First-principles data

CsScF4 in P4/mmm by r2SCAN+rVV10 -> magnetic moment per atom 0.00 μB per atom
tetragonal CrTeI in I4_1md, #109 by r2SCAN+rVV10 -> magnetic moment per atom 1.00 μB per atom
cubic Sr in Fm-3m, #225 by DFT (r2SCAN) -> magnetic moment per atom 0.20 μB per atom
hexagonal MnRhSi in P-62m, #189 by DFT (PBE) -> magnetic moment per atom 1.26 μB per atom
cubic Li2CuGe in F-43m, #216 by DFT (r2SCAN) -> magnetic moment per atom 0.00 μB per atom
monoclinic NaCo2VO6 in Cm, #8 by r2SCAN+U -> magnetic moment per atom 0.00 μB per atom
orthorhombic CaRh2O4 in Pnma, #62 by DFT (r2SCAN) -> magnetic moment per atom 0.00 μB per atom
K2SrBr4 in I-42d by HSEsol -> magnetic moment per atom 0.00 μB per atom
tetragonal NaCuO in I4/mmm, #139 by DFT (r2SCAN) -> magnetic moment per atom 0.00 μB per atom
monoclinic Al3BO6 in P2_1, #4 by hybrid DFT (HSE06) -> magnetic moment per atom 0.00 μB per atom
cubic EuOs2 in Fd-3m, #227 by DFT (r2SCAN) -> magnetic moment per atom 1.82 μB per atom
Mn2PtAg5B2 in Pmmn by DFT (r2SCAN) (remark: the magnetic order is undecided) -> magnetic moment per atom 0.53 μB per atom
monoclinic KYZrS4 in P2_1/m, #11 by r2SCAN+rVV10 -> magnetic moment per atom 0.00 μB per atom
orthorhombic Y2IrGe4 in Amm2, #38 by DFT (r2SCAN) -> magnetic moment per atom 0.00 μB per atom
orthorhombic CsMnHfAsS2 in Cmcm, #63 by DFT (r2SCAN) -> magnetic moment per atom 0.00 μB per atom
monoclinic Sr2FeIrO6 in C2/m, #12 by PBE+U -> magnetic moment per atom 0.20 μB per atom
Ba4Fe3ZrO12 in P4/mmm by DFT (r2SCAN) -> magnetic moment per atom 0.60 μB per atom
tetragonal Ra2ScNbO6 in P4mm, #99 by DFT (r2SCAN) -> magnetic moment per atom 0.00 μB per atom
hexagonal LiLa3As2Te3 in P6_3/mcm, #193 by DFT (PBE) -> magnetic moment per atom 0.00 μB per atom
rhombohedral TlOCl in R-3m, #166 by r2SCAN+rVV10 -> magnetic moment per atom 0.00 μB per atom
tetragonal TiFeH4 in P4/mmm, #123 by DFT (PBEsol) -> magnetic moment per atom 0.00 μB per atom
Rb2NaCuCl6 in P-3m1 by r2SCAN+rVV10 -> magnetic moment per atom 0.00 μB per atom
hexagonal LuAgF4 in P-6, #174 by hybrid DFT (HSE06) -> magnetic moment per atom 0.00 μB per atom
Na2BrCl in R-3m by DFT (PBE) -> magnetic moment per atom 0.00 μB per atom